Computed values

At the an index that was given by hand level, orthorhombic AsPd3Sn2 (space group #36) (gap: HSE06, wavelength: 365, period: 100, width: 30, height: 150) (remark: with an index that was given by hand) shows a 365 nm extinction ratio as a wire-grid polarizer of 26.5 dB, a pass-axis transmittance of the wire grid at 365 nm of 66 %, a film refractive index at 365 nm of 2.77 and a film extinction coefficient at 365 nm of 2.00.

At the r²SCAN level, tetragonal BeCu2SiTe4 (space group #121) shows a lattice contribution to the thermal conductivity along a at room temperature (Boltzmann transport, r2SCAN functional) of 14.42 W/mK, a b-axis lattice thermal conductivity at room temperature from the Boltzmann transport equation with r2SCAN of 14.42 W/mK, a lattice thermal conductivity along [001] at room temperature obtained by solving the BTE with r2SCAN force constants of 11.19 W/mK, a mean free path above which phonons carry half of the heat at room temperature (Boltzmann transport, r²SCAN) of 155.5 nm, an isotopically pure average lattice thermal conductivity at room temperature (r2SCAN, BTE) of 13.83 W/mK and a τ_4ph⁻¹/τ_tot⁻¹ for heat-carrying modes (r2SCAN-BTE, T = 300 K) of 13.6 %.

At the r2SCAN, from the Fermi surface level, orthorhombic Ca3Ga2Pd2 (space group #57) shows a directionally averaged Drude plasma energy of 2.22 eV.

At the r2SCAN+U level, tetragonal GeO6V2 (space group #136) shows a rigidity modulus of 141 GPa and an E-modulus of 358 GPa.

Experiment gives Mg2Si (Fm-3m) a refractive index of 4 (at 550 nm, approximate value). At the HSEsol, of the electrons alone, at long wavelengths level, antifluorite Mg2Si shows a Δn of 0.000 and a refractive index n of 3.594.

At the r²SCAN level, HfZrN2 (space group P63/mmc) shows an average volume per atom of 11.9 Å³ per atom.

At the G0W0 with spin-orbit coupling level, orthorhombic O4RaTe (space group #60) shows a calculated energy band gap of 4.89 eV.

At the r²SCAN level, hexagonal BNb5Si3 (space group #193) shows a formation enthalpy of -0.75 eV/atom.

According to rev-vdW-DF2, AlSe (space group P63/mmc) has a formation enthalpy of -0.73 eV/atom.

According to r2SCAN+U, trigonal K3O8V3 (space group #164) (gap: HSE06, wavelength: 589, thickness: 500) has a calculated Kane energy at the minimum direct band gap of 0.00 eV.

According to r2SCAN+DMFT at 600 K with a fixed double counting, paramagnetic, with an assumed rate for phonons, TaMn3 (space group P3m1) has a DMFT-calculated specific electrical resistance at 600 K of 105 μΩ-cm and a Seebeck coefficient S at T = 600 K from dynamical mean-field theory of -4.3 uV/K.

At the Boltzmann equation in r2SCAN level, orthorhombic Mg2O5W (space group #63) shows a relative coherence contribution to the lattice thermal conductivity at room temperature (BTE, r2SCAN) of 19.35 %, a max/min LTC anisotropy at room temperature (DFT-r2SCAN + BTE) of 2.25, a smallest principal value of the lattice thermal conductivity tensor at room temperature from the Boltzmann transport equation with r²SCAN of 2.31 W/mK, a mean relative phonon linewidth at room temperature (BTE, r2SCAN) of 4.49 % and a Tr(κL)/3 (r2SCAN, T = 300 K) of 3.39 W/mK.

According to r²SCAN, trigonal F2SSr2(01-13) (space group #164) has a surface formation energy of 0.55 J m⁻².

According to r²SCAN, triclinic Ca4MgZn(AsO4)4·4H2O (space group #2) has a rigidity modulus of 44 GPa and an E-modulus of 113 GPa.

According to G₀W₀@r2SCAN, before the exciton, Zn2GeSe4 (space group I-42m) has a calculated G₀W₀ quasiparticle gap (excitonic effects neglected) of 2.89 eV.

According to Meep, on r2SCAN+rVV10 with the gap of G₀W₀@r2SCAN, monoclinic Ag2CdGeSeTe3 (space group #8) (gap: G0W0, wavelength: 248, period: 100, width: 30, height: 150) has a 248 nm extinction ratio as a wire-grid polarizer of 36.1 dB and a pass-axis transmittance of the wire grid at 248 nm of 43 %.

At the r²SCAN level, Ag2BeSiS4 (space group Pc) shows an electronic dielectric constant of 5.84.

At the AMSET without the carriers' screening of phonons (r2SCAN's bands fitted to HSE06's, with spin-orbit coupling) level, BeSnP2 (space group I-42d) shows a ratio of POP to total scattering rate for holes in the pristine crystal at T = 600 K of 91 %, an AMSET p-type PF_best/PF_worst at 600 K and the optimal doping for the best axis of 1.1, a (S²σ)_max for hole doping along the highest-PF axis (AMSET, T = 600 K) of 44.6 μW/(cm K²), an AMSET electrical conductivity at 600 K for a hole concentration of 10¹⁹ cm⁻³ of 96 S/cm and a hole mobility at p = 10¹⁹ cm⁻³ and 600 K (AMSET) of 60 cm2/V·s.

According to r2SCAN+DMFT at 600 K with no U on the anions, paramagnetic, at long wavelengths, trigonal CrDyO6Te (space group #163) has a DMFT refractive index n in the long-wavelength limit of 2.086.

According to r²SCAN, trigonal O6SrTeV (space group #149) has a volumetric mass density of 4.87 g/cm^3, an energy relative to competing phases of 22 meV/atom and a cohesive energy per atom of 5.09 eV/atom.

At the HSE06 level, orthorhombic AlK2NaP2 (space group #72) shows a lattice contribution to the thermal conductivity at room temperature, maximum over all directions (Boltzmann transport, HSE06) of 3.52 W/mK.

According to r²SCAN, monoclinic LaO6RuSrZn (space group #7) has a 1/α at 30.4 nm (TDDFT) of 15.6 nm, a 1/α at 58.4 nm (TDDFT) of 7.8 nm, a TD-DFT reflectivity R at λ = 30.4 nm of 1.88 % and a TD-DFT reflectivity R at λ = 58.4 nm of 7.63 %.

At the r2SCAN+rVV10 level, monoclinic AlLu3O6 (space group #11) shows a volumetric mass density of 8.75 g/cm^3 and a cohesive energy per atom of 7.18 eV/atom.

At the derived from AMSET without the carriers' screening of phonons (r2SCAN's bands fitted to HSE06's, with spin-orbit coupling), and from the phonons' Boltzmann equation (r2SCAN+rVV10) level, monoclinic AgAsIn2Te2 (space group #9) (temperature: 300) shows a ZT_max (n-type, T = 600 K, κph scaled from 300 K) of 0.398.